As4CdGe2Zn (I-4), +1.6% uniaxial strain parallel to [001]; DFT-HSE06; theoretical min. direct gap 0.712 eV; strain energy per atom 1.240 meV/atom; uniaxial stress (tension positive) 1.040 GPa